First-principles data

Task: estimate the r2SCAN+rVV10 result for AuNbSbTe4 (No. 12).
Answer: magnetic moment per atom 0.00 μB per atom

Task: estimate the r2SCAN meta-GGA result for BaNi2Cu2Au2ZnSn2 (P21/m).
Answer: magnetic moment per atom 0.00 μB per atom

Task: estimate the r2SCAN meta-GGA result for Ga2RuO5 (Pc).
Answer: magnetic moment per atom 0.00 μB per atom

Q: What does r2SCAN meta-GGA give for Zr3Co3GaGe2 (P-62m)?
A: The magnetic moment per atom is 0.00 μB per atom.

Task: estimate the r2SCAN meta-GGA result for Ga2SiN3 (No. 157).
Answer: magnetic moment per atom 0.00 μB per atom

Task: estimate the r2SCAN+U result for Li3Cu3MgNiO8 (R-3m).
Answer: magnetic moment per atom 0.50 μB per atom

Task: estimate the r2SCAN+rVV10 result for Sc3Si4Bi3 (No. 47).
Answer: magnetic moment per atom 0.00 μB per atom

Task: estimate the r2SCAN+rVV10 result for the mercury gold telluride HgAuTe2 (No. 166).
Answer: magnetic moment per atom 0.00 μB per atom

Q: What does r2SCAN meta-GGA give for Ge2O(BO3)2 (No. 8)?
A: The magnetic moment per atom is 0.00 μB per atom.

Q: What does r2SCAN+U give for ordered CoI0.5Br1.5 (No. 17)?
A: The magnetic moment per atom is 0.00 μB per atom.

Task: estimate the r2SCAN+rVV10 result for the magnesium zirconium telluride MgZrTe3 (No. 10).
Answer: magnetic moment per atom 0.00 μB per atom

Q: What does r2SCAN+rVV10 give for CrOsO4 (I41md)?
A: The magnetic moment per atom is 0.00 μB per atom.

Task: estimate the r2SCAN meta-GGA result for Sc3B (P63/mmc) (remark: the magnetic order is undecided).
Answer: magnetic moment per atom 0.31 μB per atom

Task: estimate the r2SCAN meta-GGA result for the zirconium manganese silicide ZrMnSi (No. 62).
Answer: magnetic moment per atom 0.00 μB per atom

Q: What does r2SCAN meta-GGA give for the gallium germanide Ga4Ge3 (No. 15)?
A: The magnetic moment per atom is 0.00 μB per atom.

Q: What does r2SCAN meta-GGA give for the Ti-Cu-Sn compound Ti2CuSn (No. 123)?
A: The magnetic moment per atom is 0.00 μB per atom.

Task: estimate the r2SCAN meta-GGA result for Zr5B4 (Pmmm).
Answer: magnetic moment per atom 0.00 μB per atom

Q: What does r2SCAN+rVV10 give for K2TiO2Te (No. 63)?
A: The magnetic moment per atom is 0.00 μB per atom.

Q: What does r2SCAN+rVV10 give for SnSb3Te (No. 166)?
A: The magnetic moment per atom is 0.00 μB per atom.

Task: estimate the DFT (PBEsol) result for strontium carbide (No. 12).
Answer: magnetic moment per atom 0.00 μB per atom

Q: What does r2SCAN+rVV10 give for the zinc hafnium nitride Zn4HfN4 (No. 15)?
A: The magnetic moment per atom is 0.00 μB per atom.

Task: estimate the r2SCAN meta-GGA result for the barium iridium oxide BaIrO4 (No. 1).
Answer: magnetic moment per atom 0.00 μB per atom

Q: What does r2SCAN meta-GGA give for cobalt carbonate (No. 167)?
A: The magnetic moment per atom is 0.00 μB per atom.

Q: What does DFT (PBEsol) give for the manganese aluminum carbide Mn3AlC (No. 221)?
A: The magnetic moment per atom is 0.74 μB per atom.
In the lab, Mn3AlC (Pm-3m) shows a saturation moment per atom of 0.75 μB (cubic perovskite).

Task: estimate the r2SCAN meta-GGA result for PdInF5 (C2221).
Answer: magnetic moment per atom 0.00 μB per atom

Q: What does r2SCAN+U give for the iron aluminum vanadium oxide Fe2AlVO6 (No. 33)?
A: The magnetic moment per atom is 0.00 μB per atom.

Task: estimate the r2SCAN meta-GGA result for Mo2NiPt3 (Cm).
Answer: magnetic moment per atom 0.00 μB per atom

Q: What does r2SCAN meta-GGA give for the ruthenium copper silicide RuCu3Si3 (No. 11)?
A: The magnetic moment per atom is 0.00 μB per atom.

Task: estimate the r2SCAN meta-GGA result for ZrTi3Mn8 (P3m1).
Answer: magnetic moment per atom 0.00 μB per atom

Task: estimate the r2SCAN+rVV10 result for the silver titanium niobium oxide AgTiNbO5 (No. 2).
Answer: magnetic moment per atom 0.00 μB per atom

Task: estimate the r2SCAN meta-GGA result for the yttrium nickel aluminum oxide Y3Ni2Al3O12 (No. 148) (remark: the magnetic order is undecided).
Answer: magnetic moment per atom 0.10 μB per atom

Task: estimate the DFT (PBEsol) result for the Ni-Pt-Zn compound Ni8Pt3Zn (No. 123) (remark: the magnetic order is undecided).
Answer: magnetic moment per atom 0.41 μB per atom